At the DFT (PBEsol) level, D019 WCo3 in P63/mmc, hexagonal (biaxially strained by +3% in the (10-10) plane) shows a D(E) averaged from about 0.2 eV below to about 0.2 eV above E_F of 0.773 states/eV per atom, a spin polarisation near the Fermi level of -5.70 %, a highest spin moment of any atom of 0.381 Bohr magnetons, an E_strain of 34.46 meV/atom and a mean biaxial stress (tension positive) of 15.77 GPa. At the optB86b-vdW level, Zr4Si2CN in P-3m1 shows a D(E) averaged from about 0.2 eV below to about 0.2 eV above E_F of 0.376 states/eV per atom. At the vdW-DF2 level, HfTi3Mo2Pt2 in I4mm (+2.4% biaxial strain in the (110) plane) shows a D(E) averaged from about 0.2 eV below to about 0.2 eV above E_F of 0.680 states/eV per atom, an E_strain of 13.17 meV/atom and a mean biaxial stress (tension positive) of 5.200 GPa. At the r2SCAN+SOC level, Si5CGe4 in R3m, rhombohedral shows a D(E) averaged from about 0.2 eV below to about 0.2 eV above E_F of 0.050 states/eV per atom. According to r2SCAN+rVV10, KPt2As2 in I4/mmm, tetragonal has a D(E) averaged from about 0.2 eV below to about 0.2 eV above E_F of 0.451 states/eV per atom. At the DFT (PBEsol) level, Ga2Al2N3P in P3m1, trigonal (biaxially strained by +1.6% in the (0001) plane) shows a D(E) averaged from about 0.2 eV below to about 0.2 eV above E_F of 0.046 states/eV per atom, an E_strain of 6.039 meV/atom and a mean biaxial stress (tension positive) of 4.601 GPa. At the DFT (r2SCAN) level, Ti3AgGa2 in P4/mmm, tetragonal shows a D(E) averaged from about 0.2 eV below to about 0.2 eV above E_F of 0.851 states/eV per atom. At the DFT (r2SCAN) level, MgTi2Au3 in P4/mmm, tetragonal shows a D(E) averaged from about 0.2 eV below to about 0.2 eV above E_F of 0.652 states/eV per atom, a spin polarisation near the Fermi level of 21.26 % and a highest spin moment of any atom of 0.904 Bohr magnetons. According to rev-vdW-DF2, alpha-tungsten carbide (+2.4% [0001] uniaxial strain, lateral dimensions fixed) has a D(E) averaged from about 0.2 eV below to about 0.2 eV above E_F of 0.129 states/eV per atom, an E_strain of 17.29 meV/atom and a uniaxial normal stress (compression negative) of 21.70 GPa. At the hybrid DFT (HSE06) level, BaCu2Al in R-3m, rhombohedral (uniaxially strained by +2.25% along [0001]) shows a D(E) averaged from about 0.2 eV below to about 0.2 eV above E_F of 0.443 states/eV per atom, a ⟨v_F⟩ of 6.679 10⁵ m/s, an E_strain of 3.001 meV/atom and a uniaxial normal stress (compression negative) of 1.853 GPa. At the hybrid DFT (HSE06) level, CdZnPb2Sb4 in I-4, tetragonal shows a D(E) averaged from about 0.2 eV below to about 0.2 eV above E_F of 0.032 states/eV per atom. According to DFT (r2SCAN), TaPdGe in P-6m2, hexagonal has a D(E) averaged from about 0.2 eV below to about 0.2 eV above E_F of 0.667 states/eV per atom, a Drude ħω_p (rms average over x, y and z) of 4.201 eV, a free-carrier plasma energy in the ab plane of 4.076 eV, a bare c-axis plasma frequency ω_p,c of 4.441 eV, a (ρλ)_avg over directions of 11.68 10⁻¹⁶ Ω m² and an ab-plane ρ × λ of 12.65 10⁻¹⁶ Ω m². At the hybrid DFT (HSE06) level, Zr4Mo in I4/m, tetragonal (constrained to the Ti4Mo lattice) shows a D(E) averaged from about 0.2 eV below to about 0.2 eV above E_F of 0.830 states/eV per atom. According to hybrid DFT (HSE06), Ag5H4F in C2/m, monoclinic has a D(E) averaged from about 0.2 eV below to about 0.2 eV above E_F of 0.079 states/eV per atom. At the hybrid DFT (HSE06) level, Pt4SiGe3 in Pmm2 shows a D(E) averaged from about 0.2 eV below to about 0.2 eV above E_F of 0.523 states/eV per atom. According to hybrid DFT (HSE06), W3Mo in Pmm2, orthorhombic (remark: doubtful) has a D(E) averaged from about 0.2 eV below to about 0.2 eV above E_F of 0.297 states/eV per atom.